Simulation summary

## zinc-blende gallium monophosphide (space group F-43m), P-on-Ga antisite, charge -1, spin 1/2, about C3v symmetry, nucleus: P with 1 P at 2.29 Å and 3 Ga at 2.35 to 2.36 Å, 2.29 Å from the atom with the most spin, mean of 3 alike
hybrid DFT (HSE06) results
remark: the isotropic part lacks core polarization
principal ³¹P hyperfine value (smallest in size): 171 MHz
principal ³¹P hyperfine value (middle in size): 172 MHz
principal ³¹P hyperfine value (largest in size): 290 MHz

## zinc-blende indium monophosphide (space group F-43m), C-P pair (C_{P}–P_{In}), charge 0, spin 1/2, about Cs symmetry, nucleus: P with 1 C at 1.79 Å and 2 P at 2.37 to 2.38 Å, part of the defect, 2.6 Å from the atom with the most spin
hybrid DFT (HSE06) results
remark: the isotropic part lacks core polarization
principal ³¹P hyperfine value (smallest in size): 2256 MHz
principal ³¹P hyperfine value (middle in size): 2270 MHz
principal ³¹P hyperfine value (largest in size): 2389 MHz